{"compound": "amorphous multicomponent oxide with In, Ga and Zn cations in a mole ratio of 4:2:3", "system": "In atom (with a share of the trapped electrons; neighbours O at 2.11, 2.13, 2.14, 2.22 and 2.39 Å; nearest metal In at 2.99 Å; 2.27 Å from the defect) at an O vacancy (charge 0; the missing O was bonded to 3 In and 1 Zn; nearest metals In at 1.9 Å, In at 2.2 Å, Zn at 2.3 Å, In at 2.3 Å and Zn at 3.2 Å)", "method": "HSE06 on r2SCAN geometries", "remark": "such values missed their lab check, which had only other elements; a learned potential made the glass; it may ionize in a larger cell; the sign means little, as η is near 1", "¹¹⁵In quadrupolar coupling constant C_Q [MHz]": 106, "quadrupole asymmetry parameter η": 0.84}
{"compound": "reduced-density amorphous InGaZnO₄ (ρ = 5.24 g cm⁻³)", "system": "In atom (bonded to 5 O; 2.60 Å from the defect) at interstitial H (charge -1; as a hydroxyl; nearest metals Ga at 2.5 Å, In at 2.6 Å, In at 2.9 Å, Ga at 2.9 Å and In at 3.0 Å)", "method": "HSE06 on r2SCAN geometries", "remark": "such values missed their lab check, which had only other elements; a learned potential made the glass; metals trap two of the electrons, and in HSE06 such forms are almost never as stable as charge +1; includes a lasting rearrangement of the glass", "¹¹⁵In quadrupolar coupling constant C_Q [MHz]": -212}
{"compound": "amorphous multicomponent oxide with In, Ga and Zn cations in a mole ratio of 10:1:1", "system": "In atom (bonded to 5 O at 2.05 to 2.23 Å), defect-free, melt-quenched sample 2", "method": "HSE06 on r2SCAN geometries", "remark": "such values missed their lab check, which had only other elements; a learned potential made the glass", "¹¹⁵In quadrupolar coupling constant C_Q [MHz]": 278}
{"compound": "amorphous multicomponent oxide with In, Ga and Zn cations in a mole ratio of 2:1:2", "system": "In atom (bonded to 5 O at 2.03 to 2.25 Å), defect-free, melt-quenched sample 1", "method": "HSE06 on r2SCAN geometries", "remark": "such values missed their lab check, which had only other elements; a learned potential made the glass", "¹¹⁵In quadrupolar coupling constant C_Q [MHz]": -251}